Computed values

r2SCAN+rVV10 gives PuSrLiSe₃ (space group #11) a CBM effective mass of 13.00 m₀. HSE06 hybrid DFT predicts that sodium pentasulfide (space group #32) has a calculated direct gap Eg^dir of 2.64 eV and a calculated band gap in the presence of spin-orbit coupling of 2.52 eV. r2SCAN meta-GGA gives AlPd₅Sc₂ (space group #55) an optical dielectric constant (real part, 633 nm) of 7.9 and an imaginary dielectric function ε2(633 nm) of 24. r2SCAN meta-GGA gives Ga₉Cu₂Y₃ (space group #71) a DOS at the Fermi level of 0.37 per eV per atom. r2SCAN meta-GGA predicts that Ir₄La₉RbO₂₄ (space group #87) has an elastic constant C16 of -7.6 GPa. r2SCAN+rVV10 predicts that C₂H₆ClCuN₇ (space group #14) has a hole eff. mass (b direction) of 20 m₀, a m* of holes at 6° from the normal to (001) of 22 m₀ and a mh* (6° from a) of 30 m₀. r2SCAN meta-GGA gives ZrAsO₄ (space group #8) a per-atom electron population of the occupied O(2p) states of 4.9 and a mean energy of the filled oxygen 2p states measured from the valence band edge of -2.50 eV. r2SCAN meta-GGA gives AuPtNi₂ (space group #47) a plasma frequency ωp of 5.73 eV, an RMS Fermi velocity of 4.34 ×10⁵ m/s, a λ × ρ0 of 8.64 ×10⁻¹⁶ Ω m², a minimum plasma energy ħω_p of 5.51 eV, a highest plasma frequency ωp in any direction of 5.86 eV and a ρλ product along the best axis of 7.98 ×10⁻¹⁶ Ω m². r2SCAN shifted to the HSE06 gap predicts that Rh₂GaLi₃O₆ (space group #12) has an index of refraction at 589 nm for light polarized perpendicular to the ab-plane of 2.09, an index of refraction for a-polarized light (589 nm) of 2.31 and a refractive index at 589 nm for light polarized along b of 2.32. r2SCAN+rVV10 predicts that CuI₃ (space group #2) has a Fermi-level DOS projected onto Cu 3d orbitals (per eV per Cu atom) of 0.10 and a Fermi-level DOS projected onto I 5p orbitals (per eV per I atom) of 0.12. r2SCAN+rVV10 predicts that C₅H₉CuNO₅ (space group #2) has a net magnetization of 0.00 Bohr magnetons per atom. r2SCAN+U+rVV10 predicts that Mn₃F₈ (space group #9) has a B/G of 1.85, a longitudinal speed of sound of 3.74 km s⁻¹, a shear sound velocity of 2.09 km s⁻¹, an average sound velocity of 2.33 km s⁻¹, a Debye temperature (ΘD) of 294 K and a minimum lattice contribution to the thermal conductivity of 0.79 W/m·K. r2SCAN+U predicts that CsFePaO5 (space group C2/c) has a net magnetization of 0.00 Bohr magnetons per atom. r2SCAN+rVV10 predicts that UAg₂Tl₂Te₄ (space group #12) has a net magnetization of 0.00 Bohr magnetons per atom. HSE06 hybrid DFT predicts that TlNaRbSe₂ (space group #12) has a calculated band gap of 0.00 eV. r2SCAN+rVV10 predicts that FeRb₄Se₄ (space group #137) has a distance between the nearest iron and selenium atoms of 2.34 Å and a distance between the nearest rubidium and selenium atoms of 3.47 Å.